{"formula": "indium arsenide", "sg": "F4̄3m", "case": "[111] compression with full transverse and shear relaxation", "xc": "r2SCAN meta-GGA", "remark": "past the first instability in r2SCAN", "d(In–As) of the most stretched bond at compressive strain εc = 20% [Å]": 2.661, "d(In–As) of the most stretched bond at compressive strain εc = 22% [Å]": 2.671, "d(In–As) of the most stretched bond at compressive strain εc = 24% [Å]": 2.686, "d(In–As) of the most stretched bond at compressive strain εc = 26% [Å]": 2.709}